First-principles data

| Crystal | Symmetry | System | Theory | Remark | Result |
|---|---|---|---|---|---|
| amorphous Ta2O5 with one added Co atom | - | charge +2, mean over cells' lowest sites | r2SCAN meta-GGA | this method missed its lab check; a learned potential made the glass | d_min(Co–X), X = any neighbouring atom 1.96 Å |
| zeta-Nb2O5 | - | substitutional copper impurity at the niobium site (Cu_{Nb}) | HSE06 hybrid DFT | a further charge may be stable; this method missed its lab check | maximum stable charge state 3 e |
| baddeleyite (ZrO2) | - | substitutional lanthanum impurity at the zirconium site complexed with an oxygen monovacancy (La_{Zr}–V_{O}), charge +2, spin 1/2, on the O site with 3 Zr at a mean 2.09 Å, about C1 symmetry, nucleus: La with 7 O at 2.24 to 3.00 Å, part of the defect, 3.29 Å from the atom with the most spin | PBEsol on HSE06 geometries | the isotropic part lacks core polarization | A_iso(¹³⁹La) -6.64 MHz; b(¹³⁹La) (A∥ = a_iso + 2b) 1.62 MHz |
| commensurately grown Si0.5Ge0.5 on the (001) surface of silicon | - | Si atom (bonded to 2 Si at 2.36 Å and 1 Ge at 2.48 Å; 2.1 Å from the defect's centre; 6.0 Å into the Si0.5Ge0.5 from the interface) at a Ge vacancy (charge -2; 4.9 Å into the Si0.5Ge0.5 from the interface) in a stack | r2SCAN ΔSCF on HSE06 geometries | atoms' shifts narrowly missed their lab check; one small model of the interface; the frozen core made Si's shifts 12% too large in test molecules | Si 2p binding energy shift referenced to the average in the interior of defect-free Si0.5Ge0.5 -0.79 eV |
| Ir(OH)2F4 + H2O → Ir(OH)3F3 + HF protolysis transition state in the gas phase | - | quartet path | ωB97X-D3(BJ) | - | r(Ir–F) for the bond being broken 1.90 Å; MBO of the breaking Ir–F bond 0.79; r(H–O) for the bond being broken 0.97 Å; MBO of the breaking H–O bond 0.97; bond-forming Ir···O distance 2.69 Å; Mayer bond order of the developing iridium–oxygen bond 0.19 |
| monoclinic HfO2 | - | substitutional indium impurity at the hafnium site complexed with lithium at an interstitial site (In_{Hf}–Li_{i}), charge -1, spin 1/2, about C1 symmetry, nucleus: Hf with 7 O at 2.04 to 2.24 Å, 3.6 Å from the atom with the most spin | DD-PBE0 on HSE06 geometries | hardly checked against measurements for such a metal; this charge is never the stable one; the orbital term is left out, and may be large; the isotropic part lacks core polarization | isotropic hyperfine coupling constant of ¹⁷⁷Hf 9.89 MHz; ¹⁷⁷Hf dipolar HFC A_dip (A∥ = A_iso + 2A_dip) -0.34 MHz |
| clean (110) facet of NiAl | - | ordered monolayer of the amine C4H11N (R-NH2 → RNH2*, R = butyl) | BEEF-vdW on rev-vdW-DF2 geometries | this kind of calculation missed its lab check | coverage Γ with the lowest energy per adsorbed molecule (3.46 or 4.33) 3.46 molecules/nm² |
| β-Si3N4(0001) with 6.0 OH and 6.0 NH per nm² | - | recoil ejection of H from the surface, kick along the outward normal to the H atom, which has 1 H-N bond to the surface and lies 0.69 Å below the highest atom, 1.50 nm² cell at 0 K | r2SCAN molecular dynamics | not checked against measurements | threshold recoil energy 5.26 eV; threshold recoil energy divided by the unrelaxed removal energy 1.08 |
| I:CdS in the wurtzite (P6₃mc) structure at [I] = 5.5×10²⁰ cm⁻³, i.e. 2.78% of the S sites | - | periodic array of neutral dopants, at the undoped r2SCAN+rVV10 lattice, no spin-orbit coupling | r2SCAN meta-GGA | not checked against measurements | Fermi energy measured from the bottom of the conduction band 0.943 eV |
| the intermediate in the aqueous cleavage of the Si-H bond of Si(GeH3)3-H (a cluster model of SiGe) by water (helped by NH3) | - | 3 further explicit waters, etchant at 1 mol/L, associative path; at this point: adduct | ωB97M-V/SMD//B3LYP-D4 | - | Si–H(leaving group) Wiberg bond index 0.89; intrinsic atomic orbital partial charge on the central silicon atom 0.51 e; IAO-derived partial atomic charge on the H being displaced -0.15 e; Wiberg bond index of the newly formed Si–O bond 0.42 |
| hydroxylated α-Al2O3(0001), with 15.3 bridging OH per nm² | - | band of the rock of CH3 bonded to N (mixed with the antisymmetric deformation of CH3 bonded to N; the highest in wavenumber of 3 such; one mode per cell) at the reacting site before the step O-H* + O-SiMe2(NMe2)* → (O)2SiMe2* + HNMe2 (earlier: SiMe2(NMe2)2 binds at O-H and loses NMe2 as HNMe2), 1.4 nm² cell | r2SCAN+rVV10 | - | portion of the band attributable to the stated motion 62 % |
| VSi2 | P6222 | migration of the fluorine interstitial, at the highest saddle for diffusion along [001], F next to 2 Si and 1 V | r2SCAN meta-GGA | - | Bader charge on F -1.03 e; F Bader volume 8.0 Å³ |
| Lu-doped polar orthorhombic HfO2 (Pca2₁) with Lu on 6.25% of cation sites and charge-compensating vacancies on 1.56% of O sites | - | (111) film at 0% biaxial strain, one quasi-random Hf30Lu2O63 cell, uniform polarization reversal through the tetragonal structure | r2SCAN+rVV10 | - | transition-state volume per cation 33.28 Å³; calculated VBM–CBM gap (at the transition state) 4.3 eV |
| WOF4* → WF4* + O* on tetragonal WSi2(112), Si-terminated, 3.2 N(CH3)2 nm⁻² precoverage | - | 1.24 nm² cell | optB88-vdW//rev-vdW-DF2 | the same calculation in rev-vdW-DF2 missed its lab check on clean surfaces' barriers; the barrier may be too high, as the path starts above the reactants' lowest state; the surface itself rearranges; a lower path, on which other bonds change too, may exist; any barrier to entering the layer is left out; only an estimate, as no saddle converged; further bonds break past the saddle | ETS relative to the gas-phase reactant -0.08 eV |
| amorphous CaMgSi2O6 | - | reaction Ca-O + H2 → Ca-H + H-O of one molecule with one Ca-O bond, at one 2.36 Å bond picked as typical, with the attacked Ca bonded to 6 O, and the leaving O to 1 Si, 1 Mg and 1 Ca at angles of 104° and 129° to the bond | PBE0-D3(BJ) on r2SCAN+rVV10 geometries | a learned potential made the glass | calculated zone-centre energy gap of the cell prior to the molecule's arrival 6.39 eV; calculated zone-centre energy gap of the cell before the neighbouring molecule reacts 6.47 eV |
| amorphous form of Ga2O3 | - | Ga atom (bonded to 5 O; to 4 O without the defect; 3.20 Å from the defect) at an O vacancy (charge +2; the missing O was bonded to 3 Ga; nearest metals Ga at 1.9 Å, Ga at 2.4 Å, Ga at 2.7 Å, Ga at 3.0 Å and Ga at 3.2 Å) | LAK on r2SCAN geometries | such values missed their lab check; a learned potential made the glass | C_Q (e²qQ/h) of ⁷¹Ga -16.3 MHz |